First-principles data

Crystal  Symmetry  System  Functional  Frequency at which the normalised accumulated lattice thermal conductivity reaches 50% [cm^-1]  Frequency at which the normalised accumulated lattice thermal conductivity reaches 90% [cm^-1]
barium neodymium platinum oxide (BaNd₂PtO₅)  P4/mbm, no. 127  evaluated at temperature T = 600 K  r²SCAN  61  379
CaGa2P2  P63/mmc  at 300 K  r²SCAN  73  169
TiGe₂O₆  C2/c, no. 15  evaluated at temperature T = 300 K  r²SCAN  77  262
zinc manganese iridium oxide (ZnMnIrO₆)  P-31c, no. 163  evaluated at temperature T = 300 K  r2SCAN+U  65  132
Dy₂O₂(CN₂)  P-3m1, no. 164  evaluated at temperature T = 300 K  r²SCAN  74  165
strontium tin sulfide (SrSnS₃)  Cmcm, no. 63  evaluated at temperature T = 300 K  r²SCAN  51  142
indium(III) telluride  Imm2, no. 44  evaluated at temperature T = 600 K  r2SCAN+rVV10  31  60
BaCo₂(PO₄)₂  R-3, no. 148  evaluated at temperature T = 300 K  r2SCAN+U  63  218
TaTe4  P4/ncc  at 600 K  r2SCAN+rVV10  27  57
yttrium bismuth oxide (YBiO₃)  Pnma, no. 62  evaluated at temperature T = 300 K  r²SCAN  49  178
Gd₃CuSiS₇  P6₃, no. 173  evaluated at temperature T = 600 K  r²SCAN  39  99
V₃Sn intermetallic  Pm-3n, no. 223  evaluated at temperature T = 600 K  r²SCAN  78  200
barium gallium aluminum selenide (BaGaAlSe₄)  P4/nbm, no. 125  evaluated at temperature T = 300 K  r2SCAN+rVV10  41  130
Ga2Al2GeO8  C2/m  at 600 K  r²SCAN  97  262
BaSr4S5  Immm  at 600 K  r2SCAN+rVV10  47  127
ordered In₀.₂₅Al₀.₇₅N  Cm, no. 8  evaluated at temperature T = 300 K  r²SCAN  91  304